| Compound | Symmetry | System | Theory | Result |
|---|---|---|---|---|
| ZrO(C2O4) | No. 62 | - | r2SCAN+rVV10 | mass per unit volume 4.03 g/cm³; E_compound − E_competing phases 70 meV atom⁻¹; cohesive energy 6.59 eV per atom |
| NaPb3PmO5 | No. 11 | - | r2SCAN | E_f -1.9 eV per atom |
| BaMnO2 | No. 152 | - | r2SCAN+U | E_f -2.5 eV per atom |
| Na2AgCr2O8 | P21/c | - | r2SCAN+U | net spin moment 0.0 μB per atom |
| CuSc2GaO6 | No. 12 | - | r2SCAN+U | cell volume per atom 11 Å³ per atom |
| AlCO4 | No. 2 | - | r2SCAN+rVV10 | theoretical Eg 3.0 eV |
| Ti6Mo2Ge | No. 148 | (02-21) facet | r2SCAN | surface energy γ 2.1 J/m² |
| Li3AlF6 | No. 12 | - | r2SCAN0 | cell volume per atom 9 Å³ per atom |
| Y2ScO3N | R3m | - | HSE06 | theoretical minimum vertical gap between the valence and conduction bands 3.88 eV |
| Ti3Os2O10 | No. 136 | - | r2SCAN+U | E_f -2.4 eV per atom |
| AcZr5Ga3 | Pbcm | - | r2SCAN | E_f -0.5 eV per atom |
| MgPtGa | No. 194 | - | r2SCAN | net spin moment 0.0 μB per atom |
| Na4Li2ZrTi3Te9 | No. 156 | - | r2SCAN | cell volume per atom 27 Å³ per atom |
| Rh3Te8 | No. 18 | - | r2SCAN | E_f -0.4 eV per atom |
| LiCuMgCrO4 | No. 8 | - | r2SCAN+U | theoretical minimum vertical gap between the valence and conduction bands 1.70 eV |
| Th3TlC | No. 221 | - | the RPA on the volume (on r2SCAN's orbitals) | V0 (RPA) 26.71 Å³ per atom |